Simulation summary

With HSE06, we obtain for the (112̄0) surface plane of rhombohedral silver aluminum selenide (AgAlSe₂) (space group R3̄m) (t_film = 3.7 Å) an E_vac − E_VBM of 6.6 eV.